Simulation summary

Neutral antisite Mg on the Zn sublattice in Cd1 Mg1 O4 Zn2 in I-42m (32-atom simulation cell, with respect to the elemental phases) was studied in DFT-HSE06 (remark: doubtful: it includes the strain energy of another functional's geometry), where its formation energy E<sub>f</sub> equals -2.38 eV. the (10-10) cobaltous oxide surface in P6<sub>3</sub>mc (slab thickness = 14.9 Å) was studied in DFT-PBEsol (remark: not the ground state; doubtful), where its largest atomic spin magnetic moment equals 2.084 μB. Within r2SCAN+SOC, the (101) Al1 Ir4 surface in I4/m (slab thickness = 9.7 Å) is found to have an E<sub>surf</sub> of 2.90 J/m². K1 Na2 Ni1 O2 in I4/mmm was studied in mBEEF (remark: doubtful: the run may have ended in a false, metastable or unconverged electronic or spin state), where its DOS near E<sub>F</sub> (about ±0.4 eV) equals 0.453 states/eV per atom, its electron spin polarization in an energy window around E<sub>F</sub> equals -100 % and its largest atomic spin magnetic moment equals 0.747 μB. Within DFT-HSE06, the (11-20) surface of ScAuIn in P-6m2 (4.7 Å film) is found to have a work function Φ of 3.99 eV. the (10-10) In3 La3 Rh2 surface in P-62m (slab thickness = 19.8 Å) was studied in DFT-HSE06 (remark: doubtful: it includes the strain energy of another functional's geometry), where its E<sub>surf</sub> equals 0.96 J/m². As1 In8 N4 P2 Sb1 in Cm was studied in DFT-HSE06 (remark: doubtful: it includes the strain energy of another functional's geometry), where its energy of mixing ΔE<sub>mix</sub> (reference states: In<sub>4</sub>N<sub>2</sub>PAs and In<sub>4</sub>N<sub>2</sub>PSb, both in space group R3m) equals 3.532 meV per atom. Nb2 Si6 Ta1 in C222 was studied in PET-OMat-S (machine-learned potential), where its enthalpy of formation equals -0.52 eV atom⁻¹.